LiBiMgO₄ [Imma, No. 74]
functional: r²SCAN
Bi–O nearest-neighbor distance: 2.04 Å
Li–O nearest-neighbor distance: 2.05 Å
Mg–O nearest-neighbor distance: 2.11 Å

Sc6P3TeS2 [C2/m]
functional: r²SCAN
imaginary dielectric function ε_2 (interband only) at 3 eV: 8.3
imaginary dielectric function ε_2 (interband only) at 5 eV: 8.8